{"compound": "freestanding (101)-oriented tetragonal ZrO2 (P42/nmc) thin film with a thickness of 6 cation layers", "system": "indices referred to a 3.6 × 3.6 × 5.2 Å cell, clean surfaces, 2 Lu substituting for Zr and 1 O vacancy per 45 Å² surface cell, dopants in the top cation layer", "method": "r2SCAN on r2SCAN+rVV10 geometries", "remark": "not checked against measurements", "E_sol(Lu), bixbyite Lu2O3 consumed, monoclinic ZrO2 released [eV per Lu]": -0.383, "change in the vacuum level difference across the slab relative to the undoped slab (surface closer to the dopants minus surface farther away) [eV]": -0.30}
{"compound": "free-standing wz-AlN(10-10) (bulk space group P6_3mc, thickness of 6 cation layers)", "system": "3×2, bare, 1 Lu for Al per cell (92 Å²), dopants in the topmost cation layer", "method": "PBEsol on r2SCAN+rVV10 geometries", "remark": "not checked against measurements", "solution energy (taking up rock-salt LuN and giving off wurtzite AlN) [eV per Lu]": 0.098, "change in the vacuum level difference across the slab relative to the undoped slab (surface closer to the dopants minus surface farther away) [eV]": -0.69}